Simulation summary

We ran HSE06 on a neutral C antisite on the Zn site (C(Zn)) in Nb4AuZnC2 in No. 187 (32-atom supercell, elemental reference states) (remark: doubtful: it includes the strain energy of another functional's geometry) and found that its E_form is 3.54 eV. We ran HSE06 on Pt2AgSe3 in No. 164 and found that its hole effective mass m_h* harmonically averaged over directions is 1.381 mₑ. When the Au2Cu3Al2(001) surface in No. 12 (film thickness 12.6 Å) is calculated with r²SCAN, the work function is 4.34 eV. When Sb substituting for Al in theta-Al2Cu in I4/mcm (6.25% Sb) is calculated with WC, the N(E) within ~0.4 eV of E_F is 0.298 states/eV per atom. We ran GGA-PBEsol on the Zr6GeBi2(10-10) surface in No. 189 (film thickness 6.6 Å) and found that its calculated bandgap energy is 0.00 eV. When a Pt dopant on an Al site (Pt(Al)) (6-fold site) in sillimanite (Al2SiO5) (1/8 substitution) is calculated with HSE06, the a-axis lattice constant is 7.855 Å, the b-axis length is 5.821 Å, the cell length c is 7.571 Å, the mean distance between the dopant and its 6 nearest neighbours is 2.093 Å and the change in cell volume per atom is 4.107 %. When the Sc5S2(001) surface in No. 15 (film thickness 9.3 Å) is calculated with MACE-MPA-0 (machine-learned potential), the γ_surf is 1.13 J/m2. When KRhSe2 in P-3m1 is calculated with r²SCAN, the electron effective mass m* is 0.37 mₑ. When a P dopant on a N site (P(N)) in MnCN2 in No. 166 (1/16 substitution) is calculated with GGA-PBEsol, the substitution energy E_sub is 2.10 eV. When a Sb dopant on a Bi site (Sb(Bi)) (site 2 of 2) in beta-BiTaO4 (1/4 substitution) is calculated with r²SCAN, the substitution energy E_sub is 0.37 eV. When a S dopant on a P site (S(P)) (site 1 of 3) in In8P3Sb5 in No. 99 (1/6 substitution) is calculated with HSE12s, the N(E) within ~0.4 eV of E_F is 0.323 states/eV per atom. When the ZrPd4Al3(10-10) surface in No. 166 (film thickness 3.8 Å) is calculated with HSE06, the calculated bandgap energy is 0.00 eV. We ran GGA-PBEsol on the (100) surface of Cs2MgSnTe4 in I-42m (13.6 Å film) and found that its calculated direct band gap is 1.329 eV. When a neutral Cd vacancy defect (Vac(Cd)) in MgCdSTe in No. 25 (32-atom supercell, elemental reference states) is calculated with HSE06, the E_form is 2.94 eV. When Re substituting for W in hexagonal WC in P-6m2 (1 in 18) is calculated with r2SCAN+D3(BJ), the N(E) within ~0.4 eV of E_F is 0.116 states/eV per atom. When the Nb6FeAs2(10-10) surface in No. 189 (film thickness 6.1 Å) is calculated with GGA-PBEsol, the γ_surf is 1.95 J/m2. We ran TASK on Hf substituting for Zr in a sheet of ZrTiS4 (1 in 6) and found that its ionization potential (IP) is 6.61 eV. When W substituting for Mo in Mo4GaS8 in F-43m (25% W) is calculated with GGA-PBEsol, the N(E) within ~0.4 eV of E_F is 0.518 states/eV per atom. When VCr8 in I4/mmm is calculated with rMS-RPBEl, the N(E) within ~0.2 eV of E_F is 0.549 states/eV per atom. We ran HSE06 on the Pt2AuZn6(100) surface in No. 12 (film thickness 8.1 Å) and found that its N(E) within ~0.2 eV of E_F is 0.295 states/eV per atom. We ran HSEsol on Pb substituting for Sb in La2Ni4SbAs3 in P-4m2 (1 in 4) and found that its N(E) within ~0.4 eV of E_F is 0.396 states/eV per atom. When the SrRuPF(100) surface in No. 129 (film thickness 14.0 Å) is calculated with SG4, the work function is 3.42 eV. We ran HSE06 on a neutral Ti antisite on the Al site (Ti(Al)) (site 4 of 6) in Ti3TaPt2Al6 in No. 44 (24-atom supercell, elemental reference states) (remark: doubtful: it includes the strain energy of another functional's geometry) and found that its E_form is 1.01 eV. We ran r²SCAN on a Cr dopant on a Ge site (Cr(Ge)) in Ni2Ge in No. 194 (8.33% Cr doping) and found that its a-axis lattice constant is 3.989 Å, its cell length c is 5.020 Å, its mean distance between the dopant and its 11 nearest neighbours is 2.541 Å and its change in cell volume per atom is 0.211 %. When a sheet of Y2GeCl2 in No. 164 (1-layer slab) is calculated with LDA, the ionization potential (IP) is 4.74 eV. We ran optPBE-vdW on the Y2MnAsO8(100) surface in No. 119 (film thickness 10.6 Å) and found that its highest spin magnetic moment among all atomic sites is 1.551 μB. When a neutral Se vacancy (site 2 of 3) in Ta2Mo2S5Se3 in P3m1 (48-atom cell) is calculated with r2SCAN+D3(BJ) (remark: doubtful: the cells may differ in a second way, such as a distortion that only some of them made, so their differences needn't come from the stated change), the N(E) within ~0.4 eV of E_F is 0.393 states/eV per atom. We ran SevenNet-0 (machine-learned potential) on Ba3Mg3CdAu4 in Cm and found that its Voigt–Reuss–Hill shear modulus is 12.09 GPa, its E_Hill is 32.62 GPa, its ω_max(Γ) of the simulation cell is 201.1 cm^-1, its mixing energy relative to Ba3Mg4Au4 and Ba3Cd4Au4 in the Immm structure is -7.057 meV/atom, its Poisson's ratio from the Hill-averaged bulk and shear moduli is 0.349 and its longitudinal sound velocity v_l (polycrystalline) is 2.649 km s⁻¹. When a sheet of Y2CBr2 in No. 166 (N = 2 layers) is calculated with HSE06+D3, the calculated bandgap energy is 1.63 eV. When Ti3V2C5 in No. 12 is calculated with PET-OMAD-S (machine-learned potential), the Voigt–Reuss–Hill shear modulus is 160.2 GPa, the E_Hill is 393.9 GPa, the Poisson's ratio from the Hill-averaged bulk and shear moduli is 0.230, the longitudinal sound velocity v_l (polycrystalline) is 9.187 km s⁻¹, the transverse sound velocity v_t of the polycrystalline aggregate is 5.444 km s⁻¹ and the Debye temperature (elastic) is 851.0 K. When La3Pt4Ga4 in No. 71 is calculated with GGA-PBEsol, the N(E) within ~0.4 eV of E_F is 0.695 states/eV per atom, the Voigt–Reuss–Hill shear modulus is 30.97 GPa, the E_Hill is 84.89 GPa, the ω_max(Γ) of the simulation cell is 232.9 cm^-1, the Poisson's ratio from the Hill-averaged bulk and shear moduli is 0.371 and the longitudinal sound velocity v_l (polycrystalline) is 3.736 km s⁻¹. When a Cl dopant on a Te site (Cl(Te)) (site 1 of 2) in Sn2S3Te in No. 1 (1/4 substitution) is calculated with HSE06+D3(BJ), the substitution energy E_sub is -1.21 eV.